initially bare β-Si3N4(10-10), after replacing 4.5 N per nm² by 3 Cl each, 1.32 nm² cell by r2SCAN+rVV10 (remark: a rebuilt layer, which a real surface needn't reach; from a provisional projection) => mean ICOHP of the intact back bonds to N before the modification (surface Si bonded to 1 Cl of the added atoms) -9.62 eV, mean ICOHP of the intact back bonds to N after the modification (surface Si bonded to 1 Cl of the added atoms) -8.03 eV
O-exchanged, initially bare TiN(100) (11.2 N nm⁻² replaced), 0.71 nm^2 surface supercell by r2SCAN+rVV10 (remark: from a provisional projection; the slab may be too thin) => mean ICOHP of the intact back bonds to N before the modification (surface Ti bonded to 1 O of the added atoms) -3.13 eV, mean ICOHP of the intact back bonds to N after the modification (surface Ti bonded to 1 O of the added atoms) -3.17 eV